First-principles data

| Formula | Symmetry | System | Theory | Result |
|---|---|---|---|---|
| MnP-type zirconium monotelluride | - | (001)-oriented surface, 3.5 Å slab | PBE | ⟨d_NN⟩ 2.944 angstrom; z_max − z_min of the slab's atomic positions 2.535 angstrom; closest atom–atom distance 2.944 angstrom |
| 3R-MoS2 | R3m | sheet, 1 layer | PBE+D3(BJ) | ⟨d_NN⟩ 2.403 angstrom; thickness d from the bottommost to the topmost atom 3.135 angstrom; a-axis lattice constant 3.154 angstrom |
| orthorhombic ordered In₀.₅Sc₀.₅N | No. 33 | (010)-oriented surface, 3.5 Å slab | PBEsol | ⟨d_NN⟩ 2.004 angstrom; z_max − z_min of the slab's atomic positions 1.805 angstrom; closest atom–atom distance 1.985 angstrom |
| Janus SnSSe | No. 156 | 2D form, 2 ML | PBE+D3(BJ) | ⟨d_NN⟩ 2.644 angstrom; thickness d from the bottommost to the topmost atom 8.987 angstrom; mean layer spacing 5.905 angstrom |
| monoclinic BiSbSeTe₂ | No. 11 | 2D form, 2 ML | PBE+D3(BJ) | ⟨d_NN⟩ 2.897 angstrom; thickness d from the bottommost to the topmost atom 17.48 angstrom; mean layer spacing 9.909 angstrom |
| Ge2TeSe | R3m | (11-20) surface, 8.1 Å film | PBEsol | ⟨d_NN⟩ 2.653 angstrom; z_max − z_min of the slab's atomic positions 6.497 angstrom; closest atom–atom distance 2.560 angstrom |
| rhombohedral ScSbSeTe₂ | No. 160 | 2D form, 3 ML | PBE+D3(BJ) | ⟨d_NN⟩ 2.840 angstrom; thickness d from the bottommost to the topmost atom 26.65 angstrom; mean layer spacing 9.851 angstrom |
| InGaAlSb3 | P3m1 | (11-20) surface, 6.6 Å film | PBEsol | ⟨d_NN⟩ 2.685 angstrom; z_max − z_min of the slab's atomic positions 5.237 angstrom; closest atom–atom distance 2.638 angstrom |